ScRhSi2 (Pnma); r2SCAN; minimum rhodium–silicon bond distance d_min: 2.41 angstrom; minimum scandium–silicon bond distance d_min: 2.76 angstrom
HfNbSi (P4/nmm); r2SCAN; closest Nb–Nb contact distance: 2.68 angstrom; minimum niobium–silicon bond distance d_min: 2.72 angstrom; minimum hafnium–silicon bond distance d_min: 2.75 angstrom
C16H11Cl2NOS (P-1); r²SCAN+rVV10; minimum hydrogen–nitrogen bond distance d_min: 1.03 angstrom; minimum carbon–hydrogen bond distance d_min: 1.08 angstrom; minimum carbon–oxygen bond distance d_min: 1.24 angstrom; closest C–C contact distance: 1.34 angstrom; minimum carbon–chlorine bond distance d_min: 1.73 angstrom; minimum carbon–sulfur bond distance d_min: 1.75 angstrom
RhV3Te8 (C2/m); r²SCAN+rVV10; minimum vanadium–tellurium bond distance d_min: 2.60 angstrom; minimum rhodium–tellurium bond distance d_min: 2.66 angstrom
Sr2Au6ZnSn (C2/m); r2SCAN; minimum gold–zinc bond distance d_min: 2.58 angstrom; minimum gold–tin bond distance d_min: 2.76 angstrom; minimum strontium–gold bond distance d_min: 3.27 angstrom
lanthanum yttrium sulfide (Pnma); r²SCAN+rVV10; minimum yttrium–sulfur bond distance d_min: 2.68 angstrom; minimum lanthanum–sulfur bond distance d_min: 2.87 angstrom
Zn2SnSe4 (P-42m); r²SCAN+rVV10; minimum zinc–selenium bond distance d_min: 2.46 angstrom; minimum tin–selenium bond distance d_min: 2.55 angstrom
ScTa4C5 (R-3m); r2SCAN; minimum tantalum–carbon bond distance d_min: 2.19 angstrom; minimum scandium–carbon bond distance d_min: 2.32 angstrom
CsNaSeCl6 (P312); r²SCAN+rVV10; minimum selenium–chlorine bond distance d_min: 2.42 angstrom; minimum sodium–chlorine bond distance d_min: 2.75 angstrom; minimum cesium–chlorine bond distance d_min: 3.42 angstrom
RbCr(CO3)2 (R-3); r²SCAN+U; minimum carbon–oxygen bond distance d_min: 1.28 angstrom; minimum chromium–oxygen bond distance d_min: 1.99 angstrom; minimum rubidium–oxygen bond distance d_min: 2.85 angstrom
Li4AlNbO6 (C2); r2SCAN; minimum aluminum–oxygen bond distance d_min: 1.91 angstrom; minimum niobium–oxygen bond distance d_min: 1.98 angstrom; minimum lithium–oxygen bond distance d_min: 2.03 angstrom
Ba3Te2S (P-3m1); r²SCAN+rVV10; minimum barium–sulfur bond distance d_min: 3.27 angstrom; minimum barium–tellurium bond distance d_min: 3.47 angstrom
C10H22Br2N2 (C2/c); r²SCAN+rVV10; minimum hydrogen–nitrogen bond distance d_min: 1.05 angstrom; minimum carbon–hydrogen bond distance d_min: 1.09 angstrom; minimum hydrogen–bromine bond distance d_min: 2.18 angstrom
NbAsSe3 (Pnma); r²SCAN+rVV10; minimum arsenic–selenium bond distance d_min: 2.42 angstrom; minimum niobium–selenium bond distance d_min: 2.59 angstrom
NaCeSn (P63/mmc); r2SCAN; minimum cerium–tin bond distance d_min: 3.21 angstrom; closest Na–Na contact distance: 3.32 angstrom
AcPd4Al (Cmmm); r2SCAN; minimum palladium–aluminum bond distance d_min: 2.61 angstrom; minimum actinium–palladium bond distance d_min: 3.04 angstrom